First-principles data

ScNiCu (space group I4mm), Pt at the Cu position, 1 in 9 | SG4 | density of states within about 0.4 eV of the Fermi energy: 0.715 states/eV per atom
LaNiGa3 (space group I-4m2), (100) surface, 6.3 Å film | hybrid DFT (HSE06) | vacuum work function: 3.60 eV